Calculated properties

Calculations on FePt2Au in P4/mmm, no. 123 with rSCAN (remark: not the ground state) yield a density of states within about 0.2 eV of the Fermi level of 0.634 states/eV per atom, a mean Fermi velocity of 3.995 10⁵ m/s, a spin polarisation near the Fermi level of -58.73 % and a largest spin moment on one atom of 3.419 μB.
Calculations on HfSi5N8 in Pm, no. 6 (using the GeSi5N8 cell parameters) with HSE06@PBE yield a calculated smallest direct gap of 4.666 eV.
Calculations on spinel zinc gallium oxide in Fd-3m, no. 227 (+1% uniaxial strain parallel to [111]) with HSE06@PBE yield a calculated band gap of 4.24 eV.
Calculations on ordered Cd0.5Zn0.5As2 in F222, no. 22 with vdW-DF-cx yield a volume of 23.7 Å³ per atom.
Calculations on a sheet of thallium gallium ditelluride (uniaxial ΔL/L_0 = +1.5% along the in-plane direction orthogonal to a shortest lattice vector) with PBEsol (remark: doubtful) yield an ionization potential of 4.75 eV.
Calculations on CoFe in C2/m, no. 12 (+1.5% uniaxial strain parallel to [010]) with PBE yield a lattice constant a of 4.899 Å, a lattice constant b of 8.121 Å, a lattice constant c of 4.896 Å, a density of 8.315 g/cm³, a mean distance to the nearest neighbour of 2.440 Å and a shortest distance from Co to its first shell of neighbours of 2.427 Å. When unstrained CoFe (wairauite, Pm-3m) is measured, the density is 8.23 g/cm³ (calculated from X-ray cell).
Calculations on NbW3S8 in Pmm2, no. 25 (+1.2% uniaxial strain parallel to [001]) with PBE+D3(BJ) yield a longest distance from S to its first shell of neighbours of 2.461 Å and a mean transverse strain of -0.183 %.
With PBEsol, we obtain for Mg2GeO2S2 in Cm, no. 8 (+1.2% (001) biaxial strain) a mean electron mass of 0.28 electron masses.
With LDA, we obtain for Mg2Co3Ni3C2 in P-4m2, no. 115 (remark: doubtful: it includes the strain energy of another functional's geometry) an energy of formation of -0.16 eV per atom.
Calculations on half-Heusler titanium nickel stannide ((001) biaxial strain, ε_∥ = +2.25%, ε_⊥ = 0) with PBE yield a lowest optical phonon at the zone centre (negative if imaginary) of 193.9 cm⁻¹.
Calculations on PdHfO3 in R-3, no. 148 (+2% uniaxial strain parallel to [0001]) with PET-OMAD-S (machine-learned potential) yield an energy relative to the unstrained cell of 1.431 meV/atom and a uniaxial stress, positive in tension of 1.838 GPa.
Calculations on In3AlB2P6 in Cm with PET-MAD-S 1.6 (machine-learned potential) yield a lowest optical phonon at the zone centre (negative if imaginary) of 90.08 cm⁻¹.